1. cuprous sulfide (Cu2S) (Cmc21): HSE06 calculated energy band gap 1.8 eV; vs observed: Cu2S (γ): band gap = 1.26 eV (80 K, indirect, converted from CdS, transmission and reflection)
2. Ba2S5Y2 (P21/m): HSE06 calculated energy band gap 2.4 eV
3. BiF6KTl (P3): HSE06 calculated energy band gap 3.5 eV
4. MoSbO5 (Cc): r2SCAN+rVV10 calculated energy band gap 1.7 eV
5. InO4Os (P-421m): HSE06 calculated energy band gap 1.5 eV
6. BiCrTi5V (R3m): PBEsol calculated energy band gap 0.0 eV
7. ordered Ba0.5Ca0.5ReO3 (Pmc21): HSE06 calculated energy band gap 2.5 eV
8. pyrite-type PtSb2 (Pa-3), no spin: r2SCAN+rVV10 calculated energy band gap 0.0 eV; vs observed: PtSb2 (Pa-3): band gap = 0.1 eV (indirect, approximate, optical absorption)